Calculated properties

Li$_4$CaZn$_2$ (space group R$\bar{3}$m) by r²SCAN => formation energy -0.08 eV per atom
Mg$_2$CoNb$_2$O$_8$ (space group C2/c) by r2SCAN+U => formation energy -2.79 eV per atom
AgAu$_5$Si (space group P4/mmm) by r2SCAN+D4 => formation energy -0.03 eV per atom
CuHgMn$_2$O$_6$ (space group C2/m) by r2SCAN+U => formation energy -1.33 eV per atom
Sc$_2$ZnSi$_3$ (space group Fmmm) by r²SCAN => formation energy -0.52 eV per atom
Sr$_2$BeSi$_2$O$_7$ (space group P$\bar{4}$2$_1$m) by r²SCAN => formation energy -3.22 eV per atom
ordered CdTe$_{0.25}$Se$_{0.75}$ (space group P$\bar{4}$3m) by r2SCAN+rVV10 => formation energy -0.66 eV per atom
Si$_2$Te (space group Cmcm) by HSE06 => formation energy -0.01 eV per atom
ErLuIn (space group P63/mmc) by r²SCAN => formation energy -0.44 eV per atom
Sc2AsS (space group R-3m) by r²SCAN => formation energy -1.88 eV per atom
Y$_2$SeS$_2$ (space group Pnma) by vdW-DF-cx => formation energy -2.14 eV per atom
BaSbAs (space group P2$_1$/m) by r²SCAN => formation energy -0.94 eV per atom